C interstitial at the (111) intrinsic stacking fault in cubic Cu [Fm$\bar{3}$m] was studied in RPBE on r2SCAN geometries (remark: not checked against measurements), where its segregation energy (on the lowest site in the fault, negative if bound) equals -0.166 eV.